Formula & Case & Theory & Remark & Atoms-in-molecules (AIM) charge of the reacting Ru atom at the transition state [e] & Atoms-in-molecules (AIM) charge of the reacting C atom at the transition state [e] & Atoms-in-molecules (AIM) charge of the reacting H atom at the transition state [e] \\
\hline
clean Ru(0001) & reaction HfCpCl3 → C5H4Cl3Hf* + H* (by C-H scission; HfCpCl3 = trichloro(cyclopentadienyl)hafnium) at a full inhibitor layer of bis(dimethylamino)dimethylsilane (bound by SiMe2(NMe2)2 → SiC6H17N2* + ½ H2; 1.9 per nm²), cell footprint 1.57 nm² & r²SCAN+rVV10 & the inhibitors move aside, over an unknown barrier & 0.07 & -0.30 & -0.03 \\